* CH3OH on N(CH3)2-precovered Mo(110) (4.5 N(CH3)2/nm²), periodic surface cell of 1.12 square nanometres: rev-vdW-DF2 (remark: this method missed its lab check on clean surfaces; it binds differently on the clean surface) change in adsorption energy from the clean surface (positive if weaker) 0.54 eV
* Rh(MeCp)(chd) adsorbed on Rh(211) precovered with 7.3 CO per nm², 1.78 nm² cell, chd: 1,3-cyclohexadiene: optB88-vdW//rev-vdW-DF2 (remark: the same calculation in rev-vdW-DF2 missed its lab check on clean surfaces; an adsorbate's ring lies on the surface, and has nearly left its metal) change in adsorption energy from the clean surface (positive if weaker) 0.51 eV
* WO2Cl2/N(CH3)2-covered tetragonal WSi2(112) (Si-terminated, 4.0 N(CH3)2/nm²), periodic surface cell of 1.24 square nanometres: RPBE//rev-vdW-DF2 (remark: the same calculation in rev-vdW-DF2 missed its lab check on clean surfaces; the surface itself rearranges; the layer rearranges into a higher form than its reference, and a lower one may exist; it may split as it lands) change in adsorption energy from the clean surface (positive if weaker) 2.84 eV
* AlH(CH3)2 adsorbed on Al-terminated Al3Ti(110) precovered with 3.6 CH3CH(CH3)O per nm², 1.4 nm² cell: rev-vdW-DF2 (remark: this method missed its lab check on clean surfaces; the layer rearranges into a higher form than its reference, and a lower one may exist; an adsorbed state may be short-lived; it binds differently on the clean surface) change in adsorption energy from the clean surface (positive if weaker) 0.76 eV
* Al(C2H5)3 adsorbate on gamma-TiAl(110) (Al termination) precovered with I at 6.6 nm⁻², periodic surface cell of 1.37 square nanometres: RPBE//rev-vdW-DF2 (remark: the same calculation in rev-vdW-DF2 missed its lab check on clean surfaces; the surface itself rearranges; an adsorbed state may be short-lived; it may split as it lands; may include a further rebuilding of the surface; it binds differently on the clean surface) change in adsorption energy from the clean surface (positive if weaker) 0.16 eV
* CH3OH adsorbed on Ru(0001) precovered with 1.3 cod per nm², 1.59 nm² cell, cod: 1,5-cyclooctadiene: RPBE//rev-vdW-DF2 (remark: the same calculation in rev-vdW-DF2 missed its lab check on clean surfaces; the clean surface's cell may differ in width) change in adsorption energy from the clean surface (positive if weaker) 0.16 eV
* atomic I adsorbed on Ni/Si-terminated NiSi(111) precovered with 1.9 dmap per nm², 1.54 nm² cell, dmap: 1-dimethylamino-2-propoxide: r2SCAN+rVV10//rev-vdW-DF2 (remark: the same calculation in rev-vdW-DF2 missed its lab check on clean surfaces; the layer has a lower arrangement that the search missed; the clean surface's cell may differ in width) change in adsorption energy from the clean surface (positive if weaker) -0.12 eV
* CH2CH2OH on Ir(111) with 1.9 hfac nm⁻² preadsorbed, 1.61 nm² cell, hfac: hexafluoroacetylacetonate: rev-vdW-DF2 (remark: this method missed its lab check on clean surfaces; the clean surface's cell may differ in width) change in adsorption energy from the clean surface (positive if weaker) -0.07 eV
* SiH3N(CH3)2 adsorbed on Co/Si-terminated CoSi(100) precovered with 1.9 (EtCp) per nm², 1.56 nm² cell: rev-vdW-DF2 (remark: this method missed its lab check on clean surfaces; an adsorbed state may be short-lived; it may split as it lands; the clean surface's cell may differ in width) change in adsorption energy from the clean surface (positive if weaker) 0.63 eV
* C2 on the Al-precovered (14.3 atoms nm⁻²), Al/Co-terminated CoAl(110) surface, periodic surface cell of 0.91 square nanometres: rev-vdW-DF2 (remark: this method missed its lab check on clean surfaces; an adsorbed state may be short-lived; the program warned about an electronic state) change in adsorption energy from the clean surface (positive if weaker) 0.35 eV
* SiH3Cl adsorbed on Ni-terminated δ-Ni2Si(100) (axes b < a < c) precovered with 5.7 Cl per nm², 1.05 nm² cell: r2SCAN+rVV10//rev-vdW-DF2 (remark: the same calculation in rev-vdW-DF2 missed its lab check on clean surfaces; the layer rearranges into a higher form than its reference, and a lower one may exist; it may split as it lands) change in adsorption energy from the clean surface (positive if weaker) 0.38 eV
* SiHCl2 adsorbed on Si-terminated tetragonal MoSi2(112) precovered with 5.6 I per nm², 1.24 nm² cell: rev-vdW-DF2 (remark: this method missed its lab check on clean surfaces; the surface itself rearranges; the layer rearranges into a higher form than its reference, and a lower one may exist; an adsorbed state may be short-lived; the search may have missed a lower arrangement of the layer) change in adsorption energy from the clean surface (positive if weaker) 1.06 eV
* Co(CO)4 on Si-terminated CoSi2(111) with 8.1 Cl atoms per nm² preadsorbed, periodic surface cell of 1.12 square nanometres: rev-vdW-DF2 (remark: this method missed its lab check on clean surfaces; the surface itself rearranges; it binds differently on the clean surface) change in adsorption energy from the clean surface (positive if weaker) 1.55 eV
* SiH2I2 adsorbed on the Si-terminated NbSi2(10-12) surface precovered with 13.7 Si atoms/nm², periodic surface cell of 1.53 square nanometres: r2SCAN+rVV10//rev-vdW-DF2 (remark: the same calculation in rev-vdW-DF2 missed its lab check on clean surfaces; an adsorbate has partly split; an adsorbed state may be short-lived; it may split as it lands; the layer has a lower arrangement that the search missed; it binds differently on the clean surface) change in adsorption energy from the clean surface (positive if weaker) 0.97 eV
* Al(CH3)3 adsorbed on Al-terminated RuAl(100) precovered with 11.2 CO per nm², 1.07 nm² cell: r2SCAN+rVV10//rev-vdW-DF2 (remark: the same calculation in rev-vdW-DF2 missed its lab check on clean surfaces; it may split as it lands; it binds differently on the clean surface) change in adsorption energy from the clean surface (positive if weaker) 1.38 eV
* SiHCl3 adsorbed on the Si-terminated Mo3Si(110) surface precovered with 8.9 Si atoms/nm², periodic surface cell of 1.35 square nanometres: r2SCAN+rVV10//rev-vdW-DF2 (remark: the same calculation in rev-vdW-DF2 missed its lab check on clean surfaces; it binds differently on the clean surface) change in adsorption energy from the clean surface (positive if weaker) 0.04 eV
* adsorbed CH3 on iPr-amd-precovered (1.2 nm⁻²) Al/Ni-terminated NiAl(110), 1.64 nm² cell, iPr-amd: N,N'-diisopropylacetamidinate: rev-vdW-DF2 (remark: this method missed its lab check on clean surfaces; the clean surface's cell may differ in width) change in adsorption energy from the clean surface (positive if weaker) 0.09 eV
* SiHCl3* on Si-terminated C54-TiSi2(111) with 4.4 preadsorbed CH3CH(CH3)O* per nm², periodic surface cell of 1.36 square nanometres: r2SCAN+rVV10//rev-vdW-DF2 (remark: the same calculation in rev-vdW-DF2 missed its lab check on clean surfaces; the surface itself rearranges; the layer rearranges into a lower form than its reference; a pose with a barely broken bond is lower; an adsorbed state may be short-lived; the search may have missed a lower arrangement of the layer) change in adsorption energy from the clean surface (positive if weaker) 0.08 eV